First-principles data

compound; system; method; remark; equilibrium charge state with E_F = E_VBM of GaAs [e]; stable charge q at the GaAs conduction-band edge Fermi level position [e]
O at the site of an arsenic dangling bond with three Ga neighbours, near the interface of a HfO2 on GaAs(110) stack; 1.1 Å into GaAs from interface 2, bottom GaAs (110) face / HfO2; r2SCAN; "one site in one model; shallow levels aren't counted; the defect moves or rebonds away from this site; includes a wider rearrangement of the stack"; 0.00; -2
an As vacancy near the interface of pseudomorphic In0.5Ga0.5P on GaAs(001); 7.7 Å into the GaAs from interface 1, at a site bonded to 4 Ga; HSE06; "one site in one model; shallow levels aren't counted; the defect moves or rebonds away from this site"; 1; -3